Formula; Symmetry; Functional; Mean net atomic charge of C from Bader analysis [e]; Mean net atomic charge of H from Bader analysis [e]; Mean net atomic charge of O from Bader analysis [e]; Mean net atomic charge of Se from Bader analysis [e]; Mean net atomic charge of Br from Bader analysis [e]
C14H14Br2O2Se; #2; r²SCAN+rVV10; 0.10; 0.07; -1.16; 0.80; -0.43